r2SCAN run on YPt2In in Fm-3m finished: E_f = -0.99 eV per atom
r2SCAN run on Ni2HgIn9 in P6/mmm finished: E_f = -0.10 eV per atom
r2SCAN+rVV10 run on RbSmSe2 in R-3m finished: E_f = -2.03 eV per atom
PBE run on InBO2 in P21 finished: E_f = -1.77 eV per atom
r2SCAN+rVV10 run on Mg9Se8I2 in R-3m finished: E_f = -1.42 eV per atom
r2SCAN run on Mo2Ag5Zn13 in R-3m finished: E_f = -0.01 eV per atom
r2SCAN+rVV10 run on SnCSb in P-3m1 finished: E_f = 0.06 eV per atom
r2SCAN run on BiZn2VO6 in P-1 finished: E_f = -1.92 eV per atom